DFT results

NiAs-type VP [P63/mmc, No. 194], initially NiAs-type by r2SCAN meta-GGA -> room-temperature resistivity 29.4 uOhm cm
monoclinic Zr4CO3 [P2/m, No. 10] by DFT (PBEsol) -> room-temperature resistivity 27.8 uOhm cm
tetragonal AgPd [P4/nmm, No. 129], superlattice, 4/4 stacking by r2SCAN meta-GGA -> room-temperature resistivity 11.7 uOhm cm
trigonal Ta3ZrVN5 [P3m1, No. 156] by r2SCAN meta-GGA -> room-temperature resistivity 30.2 uOhm cm